We ran DFT (LDA) on a two-dimensional crystal of Pt2SSe3 (#6) (2 monolayers) and found that its calculated band gap is 0.48 eV.

We ran HISS on sigma-Ni2P2O7(010) (4.9 Å thick layer) (remark: not the ground state) and found that its net moment is 0.36 μB/atom.

When RuSrP(100) (#129) (10.0 Å thick layer) is calculated with DFT-HSE06, the calculated band gap is 0.00 eV.

When Al substituting for Ni in L12 Ni3Fe (Pm-3m) (1 in 24) is calculated with SevenNet-0 (machine-learned potential), the substitution energy is -1.11 eV.